Task: estimate the DD-PBE0 on HSE06 geometries result for the point defect Fe<sub>Si</sub> in α-quartz SiO<sub>2</sub> (charge 0, spin 2, about C2 symmetry, nucleus: O with 1 Si at 1.62 Å and 1 Fe at 1.74 Å, 1.74 Å from the atom with the most spin, mean of 2 alike).
Answer: isotropic ¹⁷O hyperfine constant A<sub>iso</sub> -17.4 MHz, b(¹⁷O) in A∥ = a + 2b 5.91 MHz, quadrupolar coupling constant χ of oxygen-17 -5.23 MHz and spin-up minus spin-down electron count in the atom's Voronoi cell 0.045 electrons

Task: estimate the r2SCAN on HSE06 geometries result for the Va<sub>O</sub>–Va<sub>O</sub> center in α-quartz GeO<sub>2</sub> in P3<sub>1</sub>21 (charge -1, spin 1/2, about C2 symmetry, nucleus: O with 2 Ge at 1.72 to 1.82 Å, 3.78 Å from the atom with the most spin, mean of 2 alike) (remark: in a test radical the isotropic part was over 25% off the all-electron value).
Answer: isotropic ¹⁷O hyperfine constant A<sub>iso</sub> -36.1 MHz and b(¹⁷O) in A∥ = a + 2b -3.75 MHz

Task: estimate the HSE06 result for the O<sub>i</sub>–O<sub>i</sub> center in monoclinic HfO<sub>2</sub> in P2<sub>1</sub>/c (charge -1, spin 1/2, about C1 symmetry, nucleus: O with 1 O at 1.46 Å and 3 Hf at 2.17 to 2.79 Å, part of the defect, 4.48 Å from the atom with the most spin) (remark: this charge is never the stable one).
Answer: isotropic ¹⁷O hyperfine constant A<sub>iso</sub> 0.07 MHz, b(¹⁷O) in A∥ = a + 2b -0.09 MHz, quadrupolar coupling constant χ of oxygen-17 -18.8 MHz, quadrupolar asymmetry parameter η<sub>Q</sub> 0.33 and spin-up minus spin-down electron count in the atom's Voronoi cell 0.000 electrons

Q: What does HSE06 give for the Hf<sub>In</sub>–Va<sub>Zn</sub> center in InGaZnO<sub>4</sub> in P2/m (Ga and Zn ordered in rows, charge 0, spin 1/2, on the In site with 6 O at a mean 2.19 Å, about C1 symmetry, nucleus: O with 1 Hf at 2.00 Å and 2 In at 2.11 Å, 3.06 Å from the atom with the most spin) (remark: this charge is never the stable one)?
A: The isotropic ¹⁷O hyperfine constant A<sub>iso</sub> is -6.48 MHz, the b(¹⁷O) in A∥ = a + 2b is -4.17 MHz, the spin-up minus spin-down electron count in the atom's Voronoi cell is 0.022 electrons, the local s-channel spin population (PAW-sphere projection) is 0.001 electrons and the p-projected spin magnetization within the atom's PAW sphere is 0.020 electrons.

Q: What does PBEsol on HSE06 geometries give for the Va<sub>O</sub>–Va<sub>Zr</sub> center in ordered Hf<sub>0.5</sub>Zr<sub>0.5</sub>O<sub>2</sub> in Pc (polar orthorhombic phase, Hf and Zr in alternate (001) planes, charge -3, spin 1/2, on the O site with 1 Hf and 2 Zr at a mean 2.11 Å, about C1 symmetry, nucleus: O with 2 Zr at 2.09 to 2.27 Å and 2 Hf at 2.12 to 2.25 Å, 2.09 Å from the atom with the most spin)?
A: The isotropic ¹⁷O hyperfine constant A<sub>iso</sub> is -13.6 MHz, the b(¹⁷O) in A∥ = a + 2b is -1.95 MHz, the quadrupolar coupling constant χ of oxygen-17 is -1.19 MHz and the spin-up minus spin-down electron count in the atom's Voronoi cell is 0.015 electrons.

Task: estimate the PBEsol on HSE06 geometries result for the point defect Cu<sub>i</sub> in α-Al<sub>2</sub>O<sub>3</sub> (charge 0, spin 1/2, about C1 symmetry, nucleus: O with 4 Al at 1.80 to 2.21 Å and 1 Cu at 2.22 Å, 2.21 Å from the atom with the most spin) (remark: this charge is never the stable one).
Answer: isotropic ¹⁷O hyperfine constant A<sub>iso</sub> -157 MHz, b(¹⁷O) in A∥ = a + 2b -12.7 MHz, quadrupolar coupling constant χ of oxygen-17 1.54 MHz and spin-up minus spin-down electron count in the atom's Voronoi cell 0.094 electrons

Q: What does DD-PBE0 on HSE06 geometries give for the point defect Va<sub>Sn</sub> in tetragonal rutile SnO<sub>2</sub> (charge -2, spin 1, about Ci symmetry, nucleus: O with 3 Sn at 2.07 to 2.08 Å, 2.63 Å from the atom with the most spin, mean of 2 alike) (remark: this charge is never the stable one)?
A: The isotropic ¹⁷O hyperfine constant A<sub>iso</sub> is -6.04 MHz, the b(¹⁷O) in A∥ = a + 2b is -5.55 MHz, the quadrupolar coupling constant χ of oxygen-17 is 5.84 MHz and the spin-up minus spin-down electron count in the atom's Voronoi cell is 0.059 electrons.

Q: What does r2SCAN on HSE06 geometries give for the point defect Fe<sub>Zr</sub> in m-ZrO<sub>2</sub> (charge +2, spin 3, about C1 symmetry, nucleus: O with 1 Fe at 1.94 Å and 3 Zr at 2.26 to 2.73 Å, 1.94 Å from the atom with the most spin) (remark: in a test radical the isotropic part was over 25% off the all-electron value)?
A: The isotropic ¹⁷O hyperfine constant A<sub>iso</sub> is -8.15 MHz and the b(¹⁷O) in A∥ = a + 2b is -3.48 MHz.

Q: What does DD-PBE0 on HSE06 geometries give for a vacancy of In in bixbyite In2O3 in Ia-3 (charge +2, spin 3/2, on the In site with 6 O at a mean 2.19 Å, about C2 symmetry, nucleus: O with 3 In at 2.17 to 2.27 Å, with the most spin, mean of 2 alike) (remark: a lower, rearranged state exists; the state is in doubt; the ground state is unsure)?
A: The isotropic ¹⁷O hyperfine constant A<sub>iso</sub> is -15.5 MHz, the b(¹⁷O) in A∥ = a + 2b is -43.5 MHz, the quadrupolar coupling constant χ of oxygen-17 is -14.5 MHz and the spin-up minus spin-down electron count in the atom's Voronoi cell is 0.907 electrons.

Q: What does HSE06 give for the point defect Fe<sub>Ti</sub> in rutile TiO<sub>2</sub> in P4<sub>2</sub>/mnm (charge 0, spin 2, about D2h symmetry, nucleus: O with 1 Fe at 1.87 Å and 2 Ti at 1.94 to 2.07 Å, 1.87 Å from the atom with the most spin, mean of 4 alike)?
A: The isotropic ¹⁷O hyperfine constant A<sub>iso</sub> is -4.99 MHz, the b(¹⁷O) in A∥ = a + 2b is 3.35 MHz, the quadrupolar coupling constant χ of oxygen-17 is -4.92 MHz, the quadrupolar asymmetry parameter η<sub>Q</sub> is 0.51, the spin-up minus spin-down electron count in the atom's Voronoi cell is 0.034 electrons and the local s-channel spin population (PAW-sphere projection) is 0.002 electrons.

Q: What does HSE06 give for the F<sub>O</sub>–Va<sub>Zn</sub> center in wurtzite ZnO in P6<sub>3</sub>mc (charge 0, spin 1/2, about C1 symmetry, nucleus: O with 3 Zn at 1.89 Å, 3.53 Å from the atom with the most spin)?
A: The isotropic ¹⁷O hyperfine constant A<sub>iso</sub> is -3.13 MHz, the b(¹⁷O) in A∥ = a + 2b is -3.21 MHz, the quadrupolar coupling constant χ of oxygen-17 is 3.53 MHz, the quadrupolar asymmetry parameter η<sub>Q</sub> is 0.03, the spin-up minus spin-down electron count in the atom's Voronoi cell is 0.018 electrons and the local s-channel spin population (PAW-sphere projection) is 0.001 electrons.

Q: What does PBEsol on HSE06 geometries give for the Va<sub>Mg</sub>–Va<sub>Mg</sub> center in periclase (MgO) (charge -2, spin 1, about D2h symmetry, nucleus: O with 5 Mg at 2.01 to 2.06 Å, 3.16 Å from the atom with the most spin, mean of 4 alike)?
A: The isotropic ¹⁷O hyperfine constant A<sub>iso</sub> is -2.07 MHz, the b(¹⁷O) in A∥ = a + 2b is -4.67 MHz, the quadrupolar coupling constant χ of oxygen-17 is 0.32 MHz and the spin-up minus spin-down electron count in the atom's Voronoi cell is 0.077 electrons.

Task: estimate the r2SCAN on HSE06 geometries result for the point defect Mg<sub>Ga</sub> in monoclinic Ga<sub>2</sub>O<sub>3</sub> (charge +1, spin 1, on the Ga site with 6 O at a mean 2.00 Å, about C1 symmetry, nucleus: O with 2 Ga at 1.90 Å and 1 Mg at 2.07 Å, 3.0 Å from the atom with the most spin) (remark: in a test radical the isotropic part was over 25% off the all-electron value).
Answer: isotropic ¹⁷O hyperfine constant A<sub>iso</sub> -43.8 MHz and b(¹⁷O) in A∥ = a + 2b -40.0 MHz

Q: What does HSE06 give for the Va<sub>O</sub>–Va<sub>O</sub> center in HfSiO<sub>4</sub> in I4<sub>1</sub>/amd (charge -3, spin 1/2, about C1 symmetry, nucleus: O with 1 Si at 1.62 Å and 2 Hf at 2.09 to 2.26 Å, 2.26 Å from the atom with the most spin)?
A: The isotropic ¹⁷O hyperfine constant A<sub>iso</sub> is -7.82 MHz, the b(¹⁷O) in A∥ = a + 2b is -4.31 MHz, the quadrupolar coupling constant χ of oxygen-17 is -3.21 MHz, the quadrupolar asymmetry parameter η<sub>Q</sub> is 0.81, the spin-up minus spin-down electron count in the atom's Voronoi cell is 0.045 electrons and the local s-channel spin population (PAW-sphere projection) is 0.001 electrons.